tetragonal Ba2O6TaTi in No. 123
functional: MS-PBEl
average DOS within approximately ±0.2 eV of the Fermi level: 0.230 states/eV per atom

monoclinic Al5Cu4Rh in No. 12, (010)-plane biaxial strain: +3%
functional: HSE06
average DOS within approximately ±0.2 eV of the Fermi level: 0.237 states/eV per atom
ΔE vs. the undeformed cell: 18.55 meV per atom
average in-plane normal stress (+ tensile, − compressive): 6.287 GPa

rhombohedral Hf2MgPt4Zn in No. 166, -1.2% axial strain in the [0001] direction
functional: r²SCAN
average DOS within approximately ±0.2 eV of the Fermi level: 0.451 states/eV per atom
ΔE vs. the undeformed cell: 1.342 meV per atom
uniaxial tensile stress (negative in compression): -2.290 GPa

Pt3Si in C2/m, -3% biaxial strain in the (100) plane
functional: HSE06
average DOS within approximately ±0.2 eV of the Fermi level: 0.167 states/eV per atom
ΔE vs. the undeformed cell: 28.83 meV per atom
average in-plane normal stress (+ tensile, − compressive): -9.859 GPa

tetragonal Hf2Ir3MoTi2 in No. 119
functional: SCAN+rVV10
remark: doubtful: the average over energy may be far from the value at the Fermi level itself, and can even change the other way
average DOS within approximately ±0.2 eV of the Fermi level: 0.431 states/eV per atom

trigonal Al2Ni3PdTa2 in No. 156, at the lattice parameters of Zr2PdNi3Al2
functional: r2SCAN-L
remark: doubtful: the average over energy may be far from the value at the Fermi level itself, and can even change the other way
average DOS within approximately ±0.2 eV of the Fermi level: 0.638 states/eV per atom

Fe4Pd3Ni in I4/mmm
functional: LDA (VWN)
average DOS within approximately ±0.2 eV of the Fermi level: 0.678 states/eV per atom
spin polarization around the Fermi energy: -49.30 %
maximum site-projected spin moment: 2.790 μ_B

Nb7Si in I4/mmm
functional: MS2
average DOS within approximately ±0.2 eV of the Fermi level: 1.093 states/eV per atom

tetragonal ordered Cd0.5Hg0.5S in No. 123
functional: HSE03
average DOS within approximately ±0.2 eV of the Fermi level: 0.177 states/eV per atom
average band velocity magnitude at EF: 5.096 10⁵ m/s

trigonal Se2Te2TiZr in No. 164
functional: LDA
average DOS within approximately ±0.2 eV of the Fermi level: 0.530 states/eV per atom

orthorhombic InV2 in No. 63
functional: PBEsol
average DOS within approximately ±0.2 eV of the Fermi level: 0.970 states/eV per atom

cubic Au4PdY in No. 216
functional: r²SCAN
average DOS within approximately ±0.2 eV of the Fermi level: 0.531 states/eV per atom

hexagonal Fe6GeMn in No. 187
functional: HSE06
remark: doubtful: the cells may differ in a second way, such as a distortion that only some of them made, so their differences needn't come from the stated change
average DOS within approximately ±0.2 eV of the Fermi level: 0.333 states/eV per atom

tetragonal AlFeGe in No. 129
functional: AM05
average DOS within approximately ±0.2 eV of the Fermi level: 0.610 states/eV per atom

CePt2Zn3 in P6/mmm, -3% biaxial strain in the (0001) plane, other dimensions held
functional: r²SCAN
average DOS within approximately ±0.2 eV of the Fermi level: 1.063 states/eV per atom
spin polarization around the Fermi energy: 52.55 %
maximum site-projected spin moment: 0.506 μ_B

Lu2CS in R-3m
functional: r2SCAN-L
average DOS within approximately ±0.2 eV of the Fermi level: 0.035 states/eV per atom

CrSn in P212121
functional: PBEsol
average DOS within approximately ±0.2 eV of the Fermi level: 0.836 states/eV per atom
maximum site-projected spin moment: 2.391 μ_B

cubic MgRu2Ta in No. 225
functional: r2SCAN+SOC
average DOS within approximately ±0.2 eV of the Fermi level: 0.707 states/eV per atom

orthorhombic Ni5Sn in No. 65, (001)-plane biaxial strain: +3%
functional: WC
average DOS within approximately ±0.2 eV of the Fermi level: 1.457 states/eV per atom

MoSn4C5 in P3m1
functional: r2SCAN+SOC
average DOS within approximately ±0.2 eV of the Fermi level: 0.249 states/eV per atom

monoclinic Ba3Bi4In2 in No. 12, +1% axial strain in the [001] direction
functional: PBEsol
average DOS within approximately ±0.2 eV of the Fermi level: 0.243 states/eV per atom
ΔE vs. the undeformed cell: 0.156 meV per atom
uniaxial tensile stress (negative in compression): 0.233 GPa

tetragonal CoPt3 in No. 129
functional: HISS
average DOS within approximately ±0.2 eV of the Fermi level: 0.561 states/eV per atom
spin polarization around the Fermi energy: -56.60 %

Hf2Se3 in C2/m
functional: mBEEF
average DOS within approximately ±0.2 eV of the Fermi level: 0.423 states/eV per atom

monoclinic C4Ta2WZr in No. 12
functional: SOGGA11
average DOS within approximately ±0.2 eV of the Fermi level: 0.380 states/eV per atom

rhombohedral CoCu2GaSc4 in No. 166, (10-10)-plane biaxial strain: -1.2%
functional: PBEsol
average DOS within approximately ±0.2 eV of the Fermi level: 0.620 states/eV per atom
ΔE vs. the undeformed cell: 2.614 meV per atom
average in-plane normal stress (+ tensile, − compressive): -2.135 GPa

monoclinic MoNbSe6W in No. 8, P = 2 GPa
functional: HSE06+D3(BJ)
average DOS within approximately ±0.2 eV of the Fermi level: 0.302 states/eV per atom

Zn3Sn5 in Pmmm
functional: LDA
remark: doubtful
average DOS within approximately ±0.2 eV of the Fermi level: 0.380 states/eV per atom

tetragonal In4IrPt3Sr2 in No. 115
functional: PBEsol
average DOS within approximately ±0.2 eV of the Fermi level: 0.445 states/eV per atom

cubic CoFeTaTi in No. 216, (001)-plane biaxial strain: -3%
functional: r2SCAN+SOC
average DOS within approximately ±0.2 eV of the Fermi level: 0.622 states/eV per atom
maximum site-projected spin moment: 1.306 μ_B
maximum on-site orbital magnetic moment (absolute value): 0.055 μ_B

BaCu2SnGe in I4mm, +2.4% biaxial strain in the (001) plane
functional: mBEEF
average DOS within approximately ±0.2 eV of the Fermi level: 0.414 states/eV per atom

tetragonal Ti5WZn2 in No. 139
functional: PBEsol
average DOS within approximately ±0.2 eV of the Fermi level: 1.392 states/eV per atom

cubic Al4LaMg in No. 216
functional: PBEsol
average DOS within approximately ±0.2 eV of the Fermi level: 0.925 states/eV per atom